Computed values

According to PBE, Sn2TiSiO8 [Pm] (remark: doubtful: the cell and its end members may not have kept one structure) has an energy of mixing from SnSiO4 and SnTiO4 in the Pmn21 structure of 5.652 meV/atom.